{"formula": "Cs2LiBiCl6", "sg": "Fm-3m", "case": "on the lattice of Cs2LiInCl6", "xc": "r2SCAN", "shear modulus (VRH average) [GPa]": 17.25, "E_VRH [GPa]": 44.49, "c11 [GPa]": 60.23, "c12 [GPa]": 22.84, "c44 [GPa]": 16.34}
{"formula": "Ga4Al3N2As5", "sg": "Imm2", "xc": "HSE06", "computed band gap [eV]": 0.60}